DFT results

transition-state theory on ωB97M-V//r2SCAN+rVV10 run on a-WO₃ with 4.1 OH/nm² (W native oxide model), reaction O-H* + MoO2Cl2 → O-MoOCl2(OH)*, 1.46 nm² supercell, gas pressure 10 Pa (remark: r2SCAN+rVV10 missed its lab check on sticking probabilities; one patch of a glass that a learned potential made; with estimated vibrations) finished: log10 of the forward rate constant from the adsorbed state (s⁻¹) at 250 °C = 7.6
r2SCAN+rVV10 run on HF-treated bixbyite Y₂O₃(111) (bare before treatment, 4.6 HF/nm² adsorbed), 1.94 nm² slab cell (remark: a rebuilt layer, which a real surface needn't reach; from a provisional projection) finished: initial-state average ICOHP of the back bonds to Y left unbroken, for surface O that gains 1 added H neighbors = -4.42 eV, ICOHP_avg,after of retained O–Y back bonds for surface O coordinated by 1 added H = -2.40 eV
PBE0-D3(BJ) run on gaseous [AlCl2(NEt2)]2 finished: r(Al-Cl) between the central atom and the ligand = 2.110 angstrom, r(Al-N) between the central atom and the ligand = 1.944 angstrom, intrinsic atomic orbital partial charge on the central aluminum = 1.00 e, Bader partial charge on the Al centre = 2.44 e, through-space distance between the two central atoms = 2.723 angstrom
r²SCAN run on Σ3 (111)[1-10] symmetric tilt grain boundary in bcc Mo, pulled along its normal at 0 K with the lateral lattice held, 30-site bicrystal 4.5 Å across at its narrowest with boundaries 14 Å apart, 450 eV cutoff, strain counted from the clean bicrystal's length finished: distance between the Mo-Mo neighbours that the load stretches most (at the highest stress) = 3.70 Å, radius of the largest void, to the nearest nucleus (at the highest stress) = 2.5 Å, largest lateral slip between neighbouring atoms (at the highest stress) = 0.3 Å
optB88-vdW//rev-vdW-DF2 run on reaction Ru(tmm)(CO)* → Ru(tmm)* + CO* on Al-terminated RuAl(100), tmm: trimethylenemethane (remark: this method puts whole depositions too far uphill) finished: reaction energy with each species adsorbed separately = 1.32 eV
RPBE on r2SCAN+rVV10 geometries run on wurtzite-phase Al₀.₆₇Sc₀.₃₃N(0001) layer between two platinum (111) contacts held at the same potential, 8 cation planes thick, ordered alloy with zigzag chains of the rarer cation, fcc Pt strained to fit the film, abrupt single-domain model, with 2/3 N added for each outermost cation at its top interface, polarized away from the top interface (remark: the same calculation in HSE06 missed its lab check; an electrode reconstructed) finished: electron barrier height for polarization directed away from the interface = 2.09 eV, electron SBH at the interface on the head side of the polarization vector = 1.90 eV, Schottky barrier for holes Φ_Bp (P away from the contact) = 0.84 eV, p-type Schottky barrier with polarisation pointing towards the interface = 1.02 eV
RPBE//rev-vdW-DF2 run on formation of CH₃C(C)CH₂* and H* from CH₃C(C)CH₃* on the Mo/N-terminated β-Mo₂N(001) slab (remark: not checked against measurements) finished: reaction energy with each species adsorbed separately = 0.19 eV
HSE06 run on m-HfO₂, Ir_Hf defect, spin state with total moment 0 μB for defect charge +1 and 1 μB for defect charge 0 (remark: the spin is unsure; a lower electronic state was found; such values missed their lab check) finished: Franck–Condon relaxation energy in charge state +1 after a vertical transition from charge state 0 = 1.37 eV, HR factor, q = +1, starting at the q = 0 geometry = 33, effective phonon energy at charge +1, +1/0 configuration coordinate = 37 meV, Franck–Condon relaxation energy in charge state 0 after a vertical transition from charge state +1 = 1.46 eV, HR factor, q = 0, starting at the q = +1 geometry = 56, effective phonon energy at charge 0, +1/0 configuration coordinate = 22 meV
rev-vdW-DF2 run on reaction Al(N(CH3)2)(acac)* → Al(N(CH3)2)* + acac* on Al-terminated θ-CuAl2(001), acac: acetylacetonate (remark: this method missed its lab check; DFT didn't follow the whole path) finished: activation energy from the adsorbed reactant = 0.95 eV
harmonic transition-state theory on optB88-vdW//rev-vdW-DF2 run on surface reaction CH₃NC_ads → CH₂NC_ads + H_ads on IrAl(110), Al/Ir termination (remark: the same calculation in rev-vdW-DF2 missed its lab check on barriers) finished: log10(k_f/s⁻¹) at 200 °C = 0.2, log10(k_f/s⁻¹) at 300 °C = 2.1, log10(k_f/s⁻¹) at 400 °C = 3.5, log10 of the reverse rate constant in s⁻¹ at 300 °C, per site at unit coverages = 6.1
HSE06-D3(BJ)//r2SCAN+rVV10 run on amorphous SiO2 with 4.1 OH per nm², carrying the product of O-H* + MoCp2H2 → O-MoH(C5H5)2* + H2, H2 adsorbed, in-plane cell area 1.45 nm² (remark: not checked against measurements; one patch of a glass that a learned potential made; the precursor's own reaction is doubtful; the slab has a lower form) finished: molecular adsorption energy (negative if bound) = -0.17 eV
r2SCAN-D4//ωB97X-D3(BJ) run on gaseous HfF(NMe2)2, name: bis(dimethylamido)fluorohafnium (remark: not checked against measurements) finished: vertical ionization energy = 6.24 eV, adiabatic IE = 6.02 eV, electron affinity (vertical) = 0.23 eV, AEA = 0.24 eV, anion vertical detachment energy = 0.37 eV
ωB97M(2)//PBE0-D3(BJ) run on gas-phase reaction SiF(NMe2)3 → Si(NMe2)3 + F finished: bond dissociation enthalpy at 298 K = 678.6 kJ mol⁻¹
r²SCAN run on Σ83 (735)[11-2] symmetric tilt grain boundary in fcc Al (remark: this method missed its lab check) finished: E_GB = 0.665 J m⁻², excess volume divided by interface area, δV = 0.46 angstrom
r2SCAN + Landauer transport run on B solute at the (11-22)[1-100] STGB in hcp Ru, interstitial solute, 4.23×10¹⁴ atoms/cm² (remark: this method missed its lab check on pure metals' clean boundaries; may not be converged) finished: RA_doped − RA_clean = 0.014 fΩ m², resistance-area product = 0.406 fΩ m², mean electron reflectivity = 40.5 %, Landauer–Büttiker conductance per unit area = 0.9985 ×10¹⁵ S/m²
TASK on r2SCAN geometries run on 3C polytype of SiC (F-43m) in which indium substitutes for 1.56% of the silicon atoms (7.6×10²⁰ dopants per cm³), periodic charge-neutral doping, pristine r2SCAN lattice constants, SOC not included (remark: not checked against measurements; its carriers are neither clearly free nor bound; the valence band edge is ill-defined) finished: computed centre of gravity of the minority-spin impurity band in the band gap above the top of the valence band = 0.16 eV, computed bottom of the dopant-induced minority-spin band in the bandgap, referenced to the top of the valence band = 0.02 eV, computed in-gap IB maximum, E_max − E_v (minority spin) = 0.26 eV, occupancy of the minority-spin in-gap impurity band = 54 %, dopant (In) contribution to the spin-minority defect band in the gap = 12 %, contribution from the neighbours of In to the impurity band in the band gap (minority spin) = 28 %
HSE06-D3(BJ)//r2SCAN+rVV10 run on a-Si₃N₄ with 4.3 NH₂/nm² and 4.3 NH/nm², reaction N-H* + butanal → N-(butanal·H)*, in-plane cell area 1.16 nm² (remark: r2SCAN+rVV10 missed its lab check on barriers; its edge-sharing tetrahedra may be unusually reactive; one patch of a glass that a learned potential made; the slab has a lower form) finished: activation barrier relative to the adsorbed state = 0.77 eV, E_TS relative to the separated reactants = 0.04 eV
HSE06 on r2SCAN+rVV10 geometries run on 4-cation-layer unsupported (112) slab of anatase TiO₂ (space group I41/amd), before adsorption (remark: not checked against measurements; these methods wrongly put other TiO2 phases below rutile) finished: energy difference ΔE relative to the bulk tetragonal rutile (P42/mnm) phase = 299.6 meV per cation, relative energy of the corresponding bulk phase (bulk rutile, P42/mnm, taken as zero) = -91.7 meV per cation
r2SCAN+rVV10 run on wurtzite GaN alloyed with Li and P at 8.33% and 8.33% of the cation sites, respectively, σ = 0, monodomain, single SQS configuration, Ga₄₀Li₄P₄N₄₈ finished: clamped-ion elastic constant C33 = 451 GPa
harmonic transition-state theory on rev-vdW-DF2 run on the reaction CH2CHN(CH2)CH2* → CH2CHNCH2* + CH2* on Si-terminated NiSi2(111) (remark: this method missed its lab check on barriers) finished: log10(k_f/s⁻¹) at 200 °C = -0.6, log10(k_f/s⁻¹) at 300 °C = 1.9, log10(k_f/s⁻¹) at 400 °C = 3.7, log10 of the reverse rate constant in s⁻¹ at 300 °C, per site at unit coverages = 5.4
rev-vdW-DF2 run on one scandium atom incorporated on the molybdenum sublattice of tetragonal MoSi₂ at 3.1 Å below the silicon-terminated (112) face finished: Sc height above the topmost atoms of the clean surface = -2.77 angstrom, Sc offset from the lattice site = 0.30 angstrom, Sc–Si NN distance = 2.65 angstrom, Sc–Mo NN distance = 3.01 angstrom, Bader charge on Sc = 1.29 e, maximum host-atom displacement = 1.01 angstrom
LC-ωPBE-D3(BJ)/SMD//B3LYP-D4 run on Si–N bond rupture upon H₂SO₄ attack on the silicon nitride model compound Si(OH)₃-NHSiH₃ in aqueous media, 3 additional explicit water molecules, 1 M preassociated etchant, associative pathway (remark: this method missed its lab check) finished: ΔG of the reactant complex vs. separated reactants (25 °C) = 6.1 kJ mol⁻¹, relative Gibbs energy of TS1 (Si-O formation, 25 °C, separated reactants taken as zero) = 29.6 kJ mol⁻¹, Gibbs free energy change for forming the intermediate adduct from the separated reactants at 25 °C = -0.2 kJ mol⁻¹, ΔG‡(TS2) with respect to the separated reactants for Si–N bond scission at 25 °C = 23.7 kJ mol⁻¹, G_rel of the product complex (25 °C, reference: infinitely separated reactants) = -41.8 kJ mol⁻¹
PBE0-D3(BJ)/SMD//B3LYP-D4 run on the aqueous cleavage of the Si-Si bond of SiF-Si at a corner of a ten-atom cage cut from silicon and capped with H, as on a (111) face (a cluster model of silicon) by water, 3 further explicit waters, in pure water, associative path (remark: this method missed its lab check) finished: ΔG of the reactant complex vs. separated reactants (25 °C) = 20.9 kJ mol⁻¹, relative Gibbs energy of TS1 (Si-O formation, 25 °C, separated reactants taken as zero) = 81.1 kJ mol⁻¹, Gibbs free energy change for forming the intermediate adduct from the separated reactants at 25 °C = 70.7 kJ mol⁻¹, relative Gibbs energy of TS2 at 25 °C (Si-Si bond cleavage and 2 H transfers, separated reactants = 0) = 105.7 kJ mol⁻¹, G_rel of the product complex (25 °C, reference: infinitely separated reactants) = -37.9 kJ mol⁻¹
r²SCAN run on Ru2Al3 (I4/mmm), interstitial F, most stable site, F next to 3 Al and 1 Ru finished: Bader charge on F = -1.05 e, volume of the F atom's Bader basin = 9.4 Å3
r2SCAN+rVV10 run on clean Si(001)-(2×1), reaction SiH3CH3(g) → SiH2CH3* + H* (dissociative adsorption) at the two atoms of one dimer (bare Si and bare Si), in-plane supercell area 2.36 nm² (remark: this method missed its lab check on barriers) finished: E_a from the adsorbed state = 0.33 eV, E_TS relative to separated reactants = -0.28 eV, reverse barrier = 2.06 eV, E_a,overall (largest energy increase from any state to a later one) = 0.33 eV
scalar-relativistic PBE0 run on an isolated pair of neutral La and Hg atoms, lowest electronic state found, head-on collision, by centre-of-mass energy (remark: not checked against measurements) finished: r_min at 1 eV = 2.430 angstrom, r_min at 3 eV = 2.210 angstrom, r_min at 10 eV = 1.905 angstrom, r_min at 30 eV = 1.606 angstrom, r_min at 100 eV = 1.293 angstrom, r_min at 300 eV = 1.039 angstrom
r2SCAN+rVV10 run on wurtzite ZnO alloyed with Na and In at 8.33% and 8.33% of the cation sites, respectively, fully relaxed, single Zn₄₀Na₄In₄O₄₈ SQS finished: mean Z* of Zn normal to the c axis = 2.09 e, Z*_33(Zn), mean, with axis 3 along c = 2.11 e, mean Z* of Na normal to the c axis = 1.01 e, Z*_33(Na), mean, with axis 3 along c = 1.09 e, mean Z* of In normal to the c axis = 2.92 e, Z*_33(In), mean, with axis 3 along c = 3.00 e
ωB97M-V/C-PCM//B3LYP-D4 run on aqueous cleavage of the Ti-N bond of Ti(NH2)3-NHTi(NH2)3 (a cluster model of a nitrogen-rich nitride of Ti) by H3PO4, 3 additional explicit H₂O, etchant at 1 mol L⁻¹, path starting with binding of the new group at the metal center (remark: this method missed its lab check; in ωB97M-V/SMD it lies below a neighboring minimum, so is no barrier from that side; includes the metal's uptake of water; the metal may hold too few waters; forms with a further bridge, which can be much lower, were left out) finished: relative Gibbs energy of TS1 (Ti-O formation, 25 °C, separated reactants taken as zero) = -349.5 kJ mol⁻¹
CCSD(T)//ωB97X-D3(BJ) run on the gas-phase abstraction WBr5 + SiH3 → WBr4 + SiH3Br (remark: the same calculation in ωB97M-V missed its lab check on transition metals' reaction enthalpies; strong spin-orbit coupling is left out) finished: enthalpy change of the reaction at 298 K = -197.7 kJ mol⁻¹
ωB97M-V without VV10//ωB97X-D3(BJ) run on gaseous Co(allyl)(CO)3, name: (allyl)tricarbonylcobalt (remark: not checked against measurements) finished: isotropic static electronic polarizability = 16.1 Å3
HSE06 + one-dimensional multiphonon theory run on β-Ga₂O₃ (C2/m, no. 12), N_O defect, 3-fold Ga-coordinated O site, mean distance 1.91 Å, total magnetic moment 1 μB for q = +2 and 0 μB for q = +1, metastable configuration for q = +1 (remark: other routes probably dominate; such values missed their lab check badly, and real capture can be far faster) finished: direct multiphonon electron capture cross-section at 300 K, charge state +2 = 6.1e-15 cm², direct multiphonon electron capture cross-section at 150 K, charge state +2 = 8.4e-15 cm², direct multiphonon electron capture cross-section at 450 K, charge state +2 = 5.3e-15 cm², electron capture coefficient C_n at 300 K by direct multiphonon capture, initial charge state +2 = 1.4e-07 cm³/s, E_a of the electron capture cross section around 300 K, defect initially in charge state +2 = -0.01 eV
scalar-relativistic r2SCAN run on isolated system of one neutral sulfur atom and one neutral tellurium atom, lowest unrestricted SCF solution located finished: expectation value of S² at a separation of 1.3 Å = 2.01, expectation value of S² at a separation of 1.4 Å = 2.01, expectation value of S² at a separation of 1.5 Å = 2.01, expectation value of S² at a separation of 1.6 Å = 2.01, expectation value of S² at a separation of 1.8 Å = 2.01, expectation value of S² at a separation of 2 Å = 2.01